DFT results

DFT (PBE) gives a sheet of TiReS4 (under -0.75% of biaxial strain in its plane) a DOS near EF (about ±0.4 eV) of 0.318 states/eV per atom.